DFT results

compound	space group	system	method	remark	result
Ir(111) with 0.25 ML of O in fcc hollows, (2×2)	-	band of the Ru-C stretch of CH bonded to two C and Ru (mixed with the skeletal bend at CH bonded to two C and Ru; one mode per cell) at the reacting site after the step RuCp2 → Ru(C5H5)* + C5H5*, 1.0 nm² cell	PBEsol	the product may have lower forms	d_avg of the bonds involved in the stretching mode 2.190 angstrom
hydroxyl-covered (0001) face of alpha-Al2O3 with 15.3 bridged OH groups/nm²	-	band of the bend of OH bonded to two Al (the highest in wavenumber of 3 such; 5 modes per cell) at the reacting site before the step Ru(dmbd)(CO)3 → Ru(dmbd)(CO)2* + CO (dmbd = 2,3-dimethylbutadiene), 1.4 nm² cell	r2SCAN+rVV10	such values missed their lab check in r2SCAN+rVV10	harmonic band position averaged over modes with intensities as weights 941 cm-1; harmonic wavenumber after deuteration (H → D) 707 cm-1
NH2NH adsorbed on a (211) rhodium surface already carrying 1.7 acetylacetonate groups per square nanometer	-	1.78 nm² cell, acac: acetylacetonate	RPBE//rev-vdW-DF2	the same calculation in rev-vdW-DF2 missed its lab check on clean surfaces; the clean surface was searched harder than the layer; the clean surface's cell may differ in width	ΔΔE_ads vs. clean surface (positive = weaker binding) 0.27 eV
bare Pt(111)	-	reaction H2O → OH* + H* (dissociative adsorption), 1.07 nm² cell	transition-state theory on rev-vdW-DF2//r2SCAN+rVV10	r2SCAN+rVV10 missed its lab check on barriers; its electronic state is in doubt	common logarithm of the barrier-crossing frequency per free site, in s⁻¹, from the gas at 1 Torr and 100 °C -3.7; common logarithm of the barrier-crossing frequency per free site, in s⁻¹, from the gas at 1 Torr and 200 °C -2.4; common logarithm of the barrier-crossing frequency per free site, in s⁻¹, from the gas at 1 Torr and 300 °C -1.6; common logarithm of the barrier-crossing frequency per free site, in s⁻¹, from the gas at 1 Torr and 400 °C -0.9; log10[k(100 °C)/s⁻¹], starting from the adsorbed state 1.5; log10[k(200 °C)/s⁻¹], starting from the adsorbed state 3.6
Y_1 on monolayer WS2	-	-	PBEsol	the same calculation in r2SCAN+rVV10 missed its lab check on metal adatoms	adatom adsorption energy, E_ads = E(slab+atom) − E(slab) − E(atom) -2.154 eV
a-InGaZnO4 (6.9 OH/nm²)	-	band of the O-H stretch of hydrogen-bonded OH bonded to Ga and In (one mode per cell) at the reacting site before the step O-H* + O-AlMe2* → (O)2AlMe* + CH4 (earlier: AlMe3 monomer binds at O-H and loses Me as CH4), 1.2 nm² cell	r2SCAN+rVV10	such values missed their lab check in r2SCAN+rVV10; one small patch, and a learned potential made the glass; noisy force constants	harmonic vibrational wavenumber ν̃ 3444 cm-1; harmonic wavenumber after deuteration (H → D) 2512 cm-1
perovskite BaZrO3 with 1 substitutional Al_Zr and 1 interstitial H in 8 formula units	-	lowest arrangement found, stress-free, space group Pm	r2SCAN+rVV10	not checked against measurements; its symmetry isn't settled	maximum O displacement from the ideal position 0.20 angstrom; mean H–X distance (X = bonded atom) 0.985 angstrom; shortest H bond length 0.985 angstrom; ECoN(H) 1
zinc-blende InSb	F-43m	Be_In	r2SCAN+rVV10 with HSE06 band edges	this method missed its lab check	maximum stable charge state, q_max 0.00 e; lower limit of the stable charge states -1 e